Co2Cu (I4/mmm) was studied in MEAM (force field) (remark: without LO-TO splitting), where its top optical phonon equals 226 cm-1.

Hf2 Mg1 O5 (#63) was studied in HSEsol, where its calculated band gap equals 6.3 eV.

A freestanding sheet of Hf1 S2 Sn1 Te2 (#6) (1 monolayer) was studied in PET-OMat-S (machine-learned potential) (remark: doubtful: it includes the strain energy of another functional's geometry), where its energy of formation equals -0.7 eV/atom.

Within PET-OMat-S (machine-learned potential), Ru2 Se3 Te1 (#4) is found to have an energy of formation of -0.4 eV/atom.

Within r2SCAN+D4, Au3 Mg1 Zn2 (#164) is found to have a density of states within about 0.4 eV of the Fermi level of 0.227 states/eV per atom.

TiSiC2 (P3m1) was studied in MACE-MPA-0+D3(BJ) (machine-learned potential), where its shear modulus (Hill average) equals 72.41 GPa, its Young's modulus (Hill average) equals 193.1 GPa, its elastic constant C11 equals 329.7 GPa, its elastic constant C12 equals 147.9 GPa, its elastic constant C13 equals 108.1 GPa and its elastic constant C33 equals 351.2 GPa.

Within r2SCAN+rVV10, C1 Hf4 N1(010) surface (#65) (slab thickness = 3.8 Å) is found to have a work function of 3.8 eV.

Hf1 Mo2 O8 Ti1 (#10) was studied in PBEsol, where its volume equals 11 Å³/atom.

Mo5 Ta1(010) surface (#65) (slab thickness = 20.2 Å) was studied in PW91 (remark: doubtful), where its density of states within about 0.2 eV of the Fermi level equals 0.692 states/eV per atom.

An As_Te center (next to 6 Ge) in Au1 Ge2 Sb1 Te5 (#156) (substituted fraction x = 1/20) was studied in MACE-MPA-0 (machine-learned potential), where its substitution energy equals 0.6 eV.

Re1 S1 Te1(001) surface (#216) (slab thickness = 15.1 Å) was studied in PBEsol, where its work function equals 4.8 eV.

TiV3Co8Sn4 (Pm-3m) was studied in WC (remark: doubtful: it includes the strain energy of another functional's geometry), where its energy of mixing from VCo2Sn and TiCo2Sn in the Fm-3m structure equals 0.462 meV/atom.